With r2SCAN+SOC, we obtain for holes in Li2ZrF6 (dilithium hexafluorozirconate) in C2/c (remark: The holes are so heavy that they may hop rather than move in bands, which the calculation assumes) a Seebeck coefficient at 600 K (doping 1e+18 per cm³) of 828 μV/K, a Seebeck coefficient at 600 K (doping 1e+19 per cm³) of 629 μV/K, a Seebeck coefficient at 600 K (doping 1e+20 per cm³) of 431 μV/K and a Seebeck coefficient at 600 K (doping 1e+21 per cm³) of 235 μV/K.
Calculations on holes in chalcopyrite silver aluminum ditelluride with r2SCAN+SOC yield a Seebeck coefficient at 600 K (doping 1e+18 per cm³) of 561 μV/K, a Seebeck coefficient at 600 K (doping 1e+19 per cm³) of 367 μV/K, a Seebeck coefficient at 600 K (doping 1e+20 per cm³) of 199 μV/K and a Seebeck coefficient at 600 K (doping 1e+21 per cm³) of 80 μV/K.
With HSE06+SOC, we obtain for electron carriers in CsCl-type caesium auride a Seebeck coefficient at 600 K (doping 1e+18 per cm³) of -516 μV/K, a Seebeck coefficient at 600 K (doping 1e+19 per cm³) of -320 μV/K and a Seebeck coefficient at 600 K (doping 1e+20 per cm³) of -142 μV/K.
Calculations on holes in Sr3SiO in Imma with HSE06+SOC yield a Seebeck coefficient at 600 K (doping 1e+18 per cm³) of 499 μV/K, a Seebeck coefficient at 600 K (doping 1e+19 per cm³) of 314 μV/K, a Seebeck coefficient at 600 K (doping 1e+20 per cm³) of 150 μV/K and a Seebeck coefficient at 600 K (doping 1e+21 per cm³) of 49 μV/K.
With r2SCAN+SOC, we obtain for electron carriers in Ba2O5Y2 in P4/mmm a Seebeck coefficient at 600 K (doping 1e+18 per cm³) of -543 μV/K, a Seebeck coefficient at 600 K (doping 1e+19 per cm³) of -346 μV/K, a Seebeck coefficient at 600 K (doping 1e+20 per cm³) of -162 μV/K and a Seebeck coefficient at 600 K (doping 1e+21 per cm³) of -46 μV/K.
With r2SCAN+SOC, we obtain for electron carriers in AgCuLa2O2S2 in P-4m2 a Seebeck coefficient at 600 K (doping 1e+18 per cm³) of -471 μV/K, a Seebeck coefficient at 600 K (doping 1e+19 per cm³) of -277 μV/K, a Seebeck coefficient at 600 K (doping 1e+20 per cm³) of -112 μV/K and a Seebeck coefficient at 600 K (doping 1e+21 per cm³) of -26 μV/K.
Calculations on electron carriers in Ba3O9Te2 in P6_3/mmc with r2SCAN+SOC yield a Seebeck coefficient at 600 K (doping 1e+18 per cm³) of -496 μV/K, a Seebeck coefficient at 600 K (doping 1e+19 per cm³) of -301 μV/K and a Seebeck coefficient at 600 K (doping 1e+20 per cm³) of -124 μV/K.
With r2SCAN+SOC, we obtain for holes in F10SrZr2 in C2/c (remark: The holes are so heavy that they may hop rather than move in bands, which the calculation assumes) a Seebeck coefficient at 600 K (doping 1e+18 per cm³) of 822 μV/K, a Seebeck coefficient at 600 K (doping 1e+19 per cm³) of 623 μV/K, a Seebeck coefficient at 600 K (doping 1e+20 per cm³) of 425 μV/K and a Seebeck coefficient at 600 K (doping 1e+21 per cm³) of 226 μV/K.
Calculations on electron carriers in Sn3Sr5 in I4/mcm with HSE06+SOC yield a Seebeck coefficient at 600 K (doping 1e+18 per cm³) of -47 μV/K, a Seebeck coefficient at 600 K (doping 1e+19 per cm³) of -49 μV/K, a Seebeck coefficient at 600 K (doping 1e+20 per cm³) of -67 μV/K and a Seebeck coefficient at 600 K (doping 1e+21 per cm³) of -49 μV/K.
Calculations on holes in AlTi4N3 in P63/mmc with r2SCAN+SOC (remark: The undoped crystal's own electrons and holes change the coefficient by 10 μV/K or more up to 10²¹ per cm³ at 300 K, up to 10²¹ at 600 K and up to 10²¹ at 900 K, and the second set's often at heavier doping and lower temperature too. Those values, of which some even have their sign reversed, hang on the overlap, and on giving electrons and holes the same relaxation time. r2SCAN can close a real gap. HSE06 gives these bands no gap) yield a Seebeck coefficient at 600 K (doping 1e+18 per cm³) of -30 μV/K, a Seebeck coefficient at 600 K (doping 1e+19 per cm³) of -30 μV/K, a Seebeck coefficient at 600 K (doping 1e+20 per cm³) of -27 μV/K and a Seebeck coefficient at 600 K (doping 1e+21 per cm³) of -2 μV/K.
With r2SCAN+SOC, we obtain for electron carriers in BaO6Te2 in Cmcm a Seebeck coefficient at 600 K (doping 1e+18 per cm³) of -608 μV/K, a Seebeck coefficient at 600 K (doping 1e+19 per cm³) of -410 μV/K, a Seebeck coefficient at 600 K (doping 1e+20 per cm³) of -220 μV/K and a Seebeck coefficient at 600 K (doping 1e+21 per cm³) of -72 μV/K.
Calculations on holes in Ge4SeS3 in P-1 with HSE06+SOC yield a Seebeck coefficient at 600 K (doping 1e+18 per cm³) of 640 μV/K, a Seebeck coefficient at 600 K (doping 1e+19 per cm³) of 443 μV/K, a Seebeck coefficient at 600 K (doping 1e+20 per cm³) of 256 μV/K and a Seebeck coefficient at 600 K (doping 1e+21 per cm³) of 109 μV/K.
Calculations on electron carriers in elpasolite Cl6Cs2ErNa with r2SCAN+SOC yield a Seebeck coefficient at 600 K (doping 1e+18 per cm³) of -718 μV/K, a Seebeck coefficient at 600 K (doping 1e+19 per cm³) of -520 μV/K, a Seebeck coefficient at 600 K (doping 1e+20 per cm³) of -325 μV/K and a Seebeck coefficient at 600 K (doping 1e+21 per cm³) of -148 μV/K.
With r2SCAN+SOC, we obtain for holes in CaO4Rh2 in Fd-3m (remark: The undoped crystal's own electrons and holes change the coefficient by 10 μV/K or more up to 10¹⁸ per cm³ at 900 K, and the second set's often at heavier doping and lower temperature too. Those values hang on the gap, and on giving electrons and holes the same relaxation time. r2SCAN usually makes a gap too narrow. HSE06 gives these bands a gap of 3.12 eV) a Seebeck coefficient at 600 K (doping 1e+18 per cm³) of 801 μV/K, a Seebeck coefficient at 600 K (doping 1e+19 per cm³) of 602 μV/K, a Seebeck coefficient at 600 K (doping 1e+20 per cm³) of 404 μV/K and a Seebeck coefficient at 600 K (doping 1e+21 per cm³) of 207 μV/K.
With HSE06+SOC, we obtain for electron carriers in O22Si4Sr4Ti5 in C2/m a Seebeck coefficient at 600 K (doping 1e+18 per cm³) of -581 μV/K, a Seebeck coefficient at 600 K (doping 1e+19 per cm³) of -383 μV/K, a Seebeck coefficient at 600 K (doping 1e+20 per cm³) of -186 μV/K and a Seebeck coefficient at 600 K (doping 1e+21 per cm³) of -33 μV/K.
Calculations on holes in Rb3(CO3)F in R-3c with HSE06+SOC (remark: The holes are so heavy that they may hop rather than move in bands, which the calculation assumes) yield a Seebeck coefficient at 600 K (doping 1e+18 per cm³) of 769 μV/K, a Seebeck coefficient at 600 K (doping 1e+19 per cm³) of 570 μV/K, a Seebeck coefficient at 600 K (doping 1e+20 per cm³) of 372 μV/K and a Seebeck coefficient at 600 K (doping 1e+21 per cm³) of 170 μV/K.